DFT results

reaction TiCpCl3* + SiH3* → TiCpCl2* + SiH3Cl* on Si-terminated C49-TiSi2(021) (axes a < c < b)
functional: RPBE//rev-vdW-DF2
remark: an adsorbed state has a lower form, perhaps behind a barrier; a lower minimum lies just before the saddle; only an estimate, as no saddle converged
reaction barrier referenced to the separately adsorbed reactants: 1.30 eV

hexagonal GaN, vacancy-beryllium pair (v_Ga–Be_Ga), net spin 2 μB at charge +2 and 1 μB at charge +1
functional: DD-r²SCAN
remark: the same atoms are lower as another defect; such values missed their lab check
structural relaxation energy of the q = +2 state from the atomic positions of the q = +1 state: 0.71 eV
S (q = +2, from the q = +1 geometry): 18
effective phonon energy at charge +2, +2/+1 configuration coordinate: 35 meV
structural relaxation energy of the q = +1 state from the atomic positions of the q = +2 state: 0.72 eV
S (q = +1, from the q = +2 geometry): 18
effective phonon energy at charge +1, +2/+1 configuration coordinate: 36 meV

monoclinic HfO2 (P21/c) with Sr on 3.12% of its metal sites, 1.56% of its O sites vacant as charge compensation and an extra 1.56% vacant without it, stress-free, one quasi-random Hf31SrO62 cell
functional: r²SCAN+rVV10
mass per unit volume: 9.991 g/cm³
effective infrared-active mode frequency: 342 cm^-1

an N vacancy near the interface of pseudomorphic Al0.5Ga0.5N on GaN(0001), 6.1 Å into the GaN from interface 2, the N face, (000-1), of GaN against Al0.5Ga0.5N, at a site bonded to 4 Ga
functional: HSE06
remark: one site in one model; this method missed its lab check
A_iso(69Ga) of the atom with the highest spin population, q = +2: 76.8 MHz

4H-SiC(11-20), clean before adsorbing 1.9 H nm⁻², 1.07 nm² cell
functional: r²SCAN+rVV10
mean QTAIM (Bader) atomic charge of added H bonded to 1 C: 0.04 e
mean H-C bond length for added hydrogen bonded to 1 C: 1.098 Å

(110)-stacked superlattice of perovskite-structured SrTiO3 and SrZrO3, 2 and 2 cation planes in turn, stress-free, space group Pc, pseudocubic axes a ≤ b
functional: PBEsol on r²SCAN+rVV10 geometries
remark: this method missed its lab check
ε∞ along a: 5.26
b-axis optical permittivity: 5.26
optical-frequency dielectric constant for E ∥ c: 4.96

monoclinic HfO2, zirconium-titanium pair (Zr_Hf–Ti_Hf), charge +1, spin 1/2, about C1 symmetry, nucleus: Ti with 7 O at 1.88 to 2.24 Å, part of the defect, 2.06 Å from the atom with the most spin
functional: HSE06
remark: transition-metal guests' couplings missed their lab check; much of the isotropic part may be the PAW potential's error; the orbital term is left out, and may be large
isotropic hyperfine parameter a for ⁴⁷Ti: 3.29 MHz

β-Si3N4(0001) with 6.0 NH2/nm² and 6.0 NH/nm², band of the Si-N stretch of NH2 bonded to Hf and Si (4 modes per cell) at the reacting site after the step N-HfCl3* + N2H4 → N-HfCl2(NHNH2)* + HCl (earlier: HfCl4 binds at N-H and loses Cl as HCl), 1.5 nm² cell
functional: PBEsol
remark: not checked against measurements; the product may have lower forms; rough, from few k-points
IIR per cell (in-plane, x + y): 1000 km/mol

reaction Ru(C6H6)(chd)* → Ru(chd)* + C6H6* on Ru(10-15) precovered with 1.2 chd per nm², 1.69 nm² cell, chd: 1,3-cyclohexadiene
functional: rev-vdW-DF2
remark: this method missed its lab check on clean surfaces' barriers; DFT didn't follow the whole path
energy of the activated complex relative to the reactant in the gas phase: -3.06 eV

GaP (space group F-43m) doped with 7.7×10²⁰ cm⁻³ In occupying 3.12% of the Ga sublattice, periodic array of neutral dopants, at the undoped r2SCAN lattice, no spin-orbit coupling
functional: LAK on r²SCAN geometries
remark: not checked against measurements
host-band free-carrier count per dopant: 0.00

the reaction SiH2Cl2* → SiH2Cl* + Cl* on Si-terminated NbSi2(10-12) precovered with 3.9 N(CH3)2 per nm², 1.53 nm² cell
functional: rev-vdW-DF2
remark: not checked against measurements; an adsorbed state may be short-lived; it may split as it lands; the surface itself rearranges
ΔE_rxn (species adsorbed separately): -0.93 eV

intermetallic RuTi [Pm-3m], carbon trapped by the titanium vacancy, C next to 4 Ru and 1 Ti
functional: PBEsol on rescaled r²SCAN geometries
remark: not checked against measurements
binding energy Eb between the vacancy and the C interstitial (zero-point vibrations omitted, positive if binding is favourable): 0.44 eV
C–vacancy binding energy (relative to interstitial C, positive for attraction, with r2SCAN ZPE correction): 0.48 eV

TiTaN2 [I41/amd], F migration by the interstitial mechanism, at the highest saddle for diffusion within the (001) plane, F next to 1 Ti and 1 Ta and 2 N, host N displaced off the lattice sites
functional: r2SCAN
remark: the real crystal is probably full of vacancies, unlike this ideal one
lower F vibrational frequency ħω normal to the jump path in a rigid host lattice: 68 meV
higher vibrational energy ħω of F perpendicular to the migration path (host atoms fixed): 79 meV

I adsorbed at the Ni termination of δ-Ni2Si(100) (b < a < c axis convention) in the presence of 2.9 pre-adsorbed CH2CHCH2 per nm², 1.05 nm² cell
functional: RPBE//rev-vdW-DF2
remark: the same calculation in rev-vdW-DF2 missed its lab check on clean surfaces; the layer rearranges into a higher form than its reference, and a lower one may exist
E_ads (negative if bound): -1.85 eV
change in adsorption energy relative to the clean surface (positive = weaker binding): 0.69 eV

bare rutile TiO2(110), ordered monolayer of the thiol C10H5F17S (R-SH → RS* + H*, R = 1H,1H,2H,2H-perfluorodecyl, H* on a surface anion), 2.61 molecules per nm², 1 per cell
functional: r²SCAN+rVV10 on rev-vdW-DF2 geometries
remark: not checked against measurements; sensitive to the slab's thickness
monolayer formation energy per molecule from the uncoated substrate and the vapor (negative values favorable): -1.75 eV

parallel bilayer of H-WTe2 on SnS2 in AbC BcB stacking, sites lettered from the bottom, anions in capitals, strained to a common lattice
functional: optB86b-vdW
remark: not checked against measurements; rough, as the gap is nearly or fully closed; sensitive to the choice of valence shells
energy relative to AbC AbA stacking: -10.52 meV per unit cell
interlayer spacing d (between the facing atomic planes): 3.142 Å

reaction Ti(CH3)(NH2)Cp2* → Ti(CH3)Cp2* + NH2* on N/Ti-terminated TiN(100)
functional: harmonic transition-state theory on rev-vdW-DF2
remark: this method missed its lab check on barriers; the barrier may be too low, as DFT didn't follow the whole path
log10 of the forward rate constant in s⁻¹ at 200 °C: 1.9
log10 of the forward rate constant in s⁻¹ at 300 °C: 4.0
log10 of the forward rate constant in s⁻¹ at 400 °C: 5.5
log10 of the reverse reaction rate per site in s⁻¹ at unit coverages and 300 °C: 2.8

amorphous In-Ga-Zn oxide (In:Ga:Zn = 3:2:1), O atom (bonded to 3 In; 3.84 Å from the defect) at interstitial H (charge -1; as a hydroxyl; nearest metals Ga at 2.3 Å, In at 2.3 Å, In at 2.6 Å, In at 2.9 Å and Ga at 2.9 Å)
functional: r2SCAN
remark: not checked against measurements; a learned potential made the glass; it may ionize in a larger cell; metals trap two of the electrons, and in HSE06 such forms are almost never as stable as charge +1; without the cell's charged background, about 0.2 eV higher per unit of positive charge; with the core hole its sign may differ
ΔEB(O 1s, initial state) with respect to the pristine-film O average: -0.48 eV
initial-state ΔBE(O 1s) vs. the same atom without the defect: -0.19 eV

SiF2N(CH3)2 adsorbed on the Si/Ti-terminated Ti5Si3(0001) surface
functional: optB88-vdW//rev-vdW-DF2
remark: the same calculation in rev-vdW-DF2 missed its lab check; the program warned about an electronic state
formation energy referenced to gas-phase CH4, NH3, SiH4, HF and H2: -3.68 eV

Zr(OH)3-OZr(OH)3 cluster model of ZrO2 at the second transition state of Zr–O cleavage by F⁻(aq), 2 further explicit waters, etchant at 1 mol/L, a path on which the metal first binds the new group; at this point: H transfer
functional: B3LYP-D4/C-PCM
interatomic distance r(Zr-O) for the bond to the departing group: 2.035 Å
imag. freq. (abs. value): 1245 cm^-1

non-crystalline In–Ga–Zn oxide with [In]:[Ga]:[Zn] = 2:1:2, Ga atom (neighbours O at 1.84, 1.85 and 1.86 Å; H at 1.62 Å; nearest metal Zn at 2.95 Å; 1.62 Å from the defect) at an O vacancy holding one H (charge +1; as H on metal; the missing O was bonded to 1 In, 1 Ga and 1 Zn; nearest metals Ga at 1.9 Å, Zn at 2.2 Å, Zn at 2.7 Å, In at 3.0 Å and Ga at 3.7 Å)
functional: r2SCAN
remark: such values missed their lab check; a learned potential made the glass
nuclear quadrupole coupling constant C_Q of ⁷¹Ga: -10.3 MHz
η (EFG): 0.64

a free-standing (100) film of 6 cation layers cut from polar orthorhombic (Pca21) HfO2, polar axis c, 1×2 cell, bare, doped with 2 Sc for Hf and 1 O vacancy per 51 Å² cell, dopants in the middle layers
functional: PBEsol on r²SCAN+rVV10 geometries
remark: not checked against measurements; the doped film is only metastable; includes a rearrangement of a face
Sc doping energy relative to bixbyite Sc2O3 as reactant and monoclinic HfO2 as product: 0.556 eV per Sc
absolute value of the change in the vacuum potential jump on dopant incorporation: 0.24 eV

indium zinc oxide (amorphous, 2 In per 1 Zn), In atom (neighbours O at 2.09, 2.10, 2.11, 2.17 and 2.48 Å; H at 1.87 Å; nearest metal Zn at 3.21 Å; 1.87 Å from the defect) at an O vacancy holding two H (charge 0; as two H on metals; the missing O was bonded to 3 In and 1 Zn; nearest metals In at 2.0 Å, In at 2.1 Å, In at 2.4 Å, Zn at 2.7 Å and In at 3.3 Å)
functional: r²SCAN ΔSCF
remark: not checked against measurements; a learned potential made the glass
In 3d core-level shift (CLS) from the mean In binding energy in the pristine film: -0.55 eV

amorphous In-Ga-Zn oxide (In:Ga:Zn = 1:3:6), Zn atom (with a share of the trapped electrons; neighbours O at 1.93, 2.04 and 2.06 Å; nearest metal Ga at 2.53 Å; 1.64 Å from the defect) at an O vacancy (charge 0; the missing O was bonded to 1 Ga and 3 Zn; nearest metals Ga at 1.6 Å, Zn at 1.6 Å, Zn at 2.1 Å, Zn at 2.4 Å and Ga at 3.4 Å)
functional: LAK ΔSCF on r²SCAN geometries
remark: not checked against measurements; a learned potential made the glass
Zn 2p core-level shift (CLS) from the mean Zn binding energy in the pristine film: 0.01 eV

monoclinic ZrO2 [P2_1/c], platinum-for-zirconium substitution (Pt_Zr), net spin 0 μB at charge -2 and 1 μB at charge -3
functional: HSE06
remark: one charge is never the lowest (negative U)
triple acceptor level (2-/3-) above Ev: 5.04 eV
triple acceptor level (2-/3-) below Ec: 0.25 eV

surface reaction C5H5* → cyclo[CCHCHCHCH]* + H* over Cu(111)
functional: optB88-vdW//rev-vdW-DF2
remark: the same calculation in rev-vdW-DF2 missed its lab check
forward barrier Ea,fwd, referenced to the adsorbed reactant: 1.93 eV

clean, dimerized Si0.5Ge0.5(100) with p(2x2) dimer buckling, F atom (bonded to Si of the surface; F-surface Si 1.61 Å) of reacted XeF2 (split into Xe (with no bond to the surface) and 2 × F (on Si)), coverage 0.82 per nm²
functional: r²SCAN+rVV10
remark: one random arrangement of the alloy; other products may be lower
Δz above the uppermost heavy atom of the adsorbate-free surface: 1.0 Å

gallium zinc oxide (amorphous, 1 Ga per 2 Zn), Zn atom (bonded to 4 O; 3.89 Å from the defect) at an O vacancy holding one H (charge +1; as H on metal; the missing O was bonded to 1 Ga and 2 Zn; nearest metals Ga at 1.7 Å, Zn at 1.9 Å, Zn at 3.3 Å, Zn at 3.3 Å and Ga at 3.3 Å)
functional: LAK on r²SCAN geometries
remark: such values missed their lab check; a learned potential made the glass
nuclear quadrupole coupling constant C_Q of ⁶⁷Zn: 22.4 MHz

hydroxylated MgO(111), with 13.1 bridging OH per nm², recoil ejection of Mg from the surface, kick along the outward normal to the Mg atom, which has 6 Mg-O bonds to the surface and lies 2.02 Å below the highest atom, 0.91 nm² cell at 0 K, one trajectory after a recoil of 22.13 eV
functional: r²SCAN molecular dynamics
outward normal displacement of Mg at t = 85.83 fs: 6.52 Å

indium gallium oxide (amorphous, 1 In per 5 Ga), Ga atom (bonded to 5 O; 3.65 Å from the defect) at an O vacancy holding one H (charge +1; as H on metal; the missing O was bonded to 3 Ga; nearest metals Ga at 1.5 Å, Ga at 1.9 Å, Ga at 3.4 Å, Ga at 3.6 Å and Ga at 3.6 Å)
functional: r2SCAN
remark: not checked against measurements; a learned potential made the glass; includes a lasting rearrangement of the glass; without the cell's charged background, about 0.2 eV higher per unit of positive charge; with the core hole its sign may differ
ΔEB(Ga 1s, initial state) with respect to the pristine-film Ga average: 0.22 eV
initial-state ΔBE(Ga 1s) vs. the same atom without the defect: -0.02 eV

OH-terminated amorphous SiO2 (4.1 OH nm⁻²), surface O atom (bonded to Si, and to Ta of the adsorbate; accepting an H bond from O; 0.2 Å below the adsorbate-free surface's top heavy atom; one of 2 alike) beside the adsorbed product of the step O-H* + O-Ta(NMe2)4* → (O)2Ta(NMe2)3* + HNMe2 (earlier: Ta(NMe2)5 binds at O-H and loses NMe2 as HNMe2), coverage 0.69 per nm²
functional: HSE06 ΔSCF on r²SCAN+rVV10 geometries
remark: its lab check passed, but had no case like this; one small patch, and a learned potential made the glass; the surface is metastable, as it has a lower form; the product may have lower forms
O 1s binding energy (referenced to the vacuum level of the adsorbate-free surface, calibrated to one measured line): 536.40 eV
ΔBE(O 1s) vs. the substrate peak: -1.77 eV

a-Al2O3-coated WSe2 monolayer, O atom (bonded to 2 Al at 1.71 to 1.75 Å with an angle of 132°; 0.0 Å from the defect's centre; 1.3 Å into the amorphous Al2O3 from the interface) at an O dangling bond (backed by two Al) (charge -1; 1.3 Å into the amorphous Al2O3 from the interface) in a stack
functional: HSE06 ΔSCF on HSE06+D3(BJ) geometries
remark: atoms' shifts narrowly missed their lab check; one small model of the interface
O 1s BE shift (reference: mean peak position inside the amorphous Al2O3, defect absent): -2.29 eV